Calculated properties

formula	space group	system	theory	average displacement of first-nearest-neighbor atoms away from the defect site [Å]	largest displacement magnitude among host-lattice atoms [Å]
tetragonal YTi3Pd12	P4/mmm	neutral palladium vacancy (V(Pd)) (site 5 of 5), 32-atom cell	DFT (r2SCAN)	-0.050	0.109
Co2PtNi2Al3	Cmmm	neutral Ni vacancy, 32-atom cell	DFT (r2SCAN)	-0.038	0.201
tetragonal V3W2Al	P4/mmm	neutral antisite vanadium on the aluminum sublattice, 24-atom cell	DFT (r2SCAN)	-0.011	0.079
tetragonal BaMg2LaCo	P4/mmm	neutral cobalt vacancy (V(Co)), 30-atom cell	DFT (r2SCAN)	0.065	0.276
Pd3Ni	P4/mmm	neutral Ni-on-Pd antisite (next to 4 Ni and 8 Pd), 32-atom cell	DFT (r2SCAN)	-0.041	0.059
tetragonal La2Pt3AgGe4	P-4m2	neutral germanium vacancy (V(Ge)) (site 2 of 3), 30-atom cell	DFT (r2SCAN)	0.024	0.080
Rh2Pd7	P-31m	neutral Rh-on-Pd antisite (next to 6 Pd and 6 Rh), 27-atom cell	DFT (r2SCAN)	-0.020	0.038
monoclinic Y4AsP2	P21/m	neutral phosphorus vacancy (V(P)), 28-atom cell	DFT (r2SCAN)	-0.017	0.278
tetragonal Hf2VAuC	P4/mmm	neutral vanadium vacancy (Vac(V)), 30-atom cell	DFT (r2SCAN)	-0.036	0.057
rhombohedral NaFe2BiO6	R3	neutral sodium vacancy (V(Na)), 40-atom cell	DFT (r2SCAN)	0.077	0.083
hexagonal ordered Ba0.5Sr0.5Au2	P6/mmm	neutral strontium vacancy (V(Sr)), 24-atom cell	DFT (r2SCAN)	-0.005	0.090
tetragonal Sr2Pt3AgSn4	P-4m2	neutral tin vacancy (V(Sn)) (site 3 of 3), 30-atom cell	DFT (r2SCAN)	-0.259	0.933